Calculated properties

Formula & Space group & System & Method & Result \\
\hline
Hf1 O6 Pb2 Zr1 & R3, rhombohedral & - & B3LYP & calculated E_g^dir 5.251 eV \\
As1 Bi3 Ge2 Zn2 & C2, monoclinic & - & DFT-HSE06 & bulk modulus B 48 GPa \\
Ag1 Mg1 Rb1 Te2 & I-4m2, tetragonal & -1% uniaxial strain along [001] & G0W0+BSE & index of refraction at 589 nm (excitons included) 2.669 \\
Hf2 Se3 Ta1 Te3 & P3m1, trigonal & - & optB88-vdW & formation energy from the elements -0.99 eV atom⁻¹ \\
Ag2CdGeTe2Se2 & C2 & -1.5% biaxial strain in the (100) plane & HSE12 & calculated E_g^dir 1.023 eV \\
Sc2AlN3 & I4/mmm & +1.5% uniaxial strain along [001] & GAM & volume per atom 10.8 A^3/atom \\
Ti5VC6 & P-3m1 & - & HSEsol & density of electronic states g(E) within roughly 0.4 eV on either side of the Fermi level 0.168 states/eV per atom \\
Cu1 Mo2 Rh1 & Pmmm, orthorhombic & - & PET-MAD-S 1.6 (machine-learned potential) & formation energy from the elements 0.06 eV atom⁻¹ \\